First-principles data

HSEsol predicts that the Ga_{Si}–H_{i} complex in alpha-quartz O2Si [P3221] (most stable geometry for each charge state) (remark: not checked against measurements) has a relaxation volume (charge 0) of 10.5 Å³, a slope of the formation energy with tensile biaxial strain in the (001) plane (charge 0) of -47 meV/%, a slope of the formation energy with tensile strain under uniaxial stress along [100] (charge 0, minimum over orientations) of -41 meV/% and a slope of the formation energy with tensile strain under uniaxial stress along [100] (charge 0, maximum over orientations) of -1 meV/%.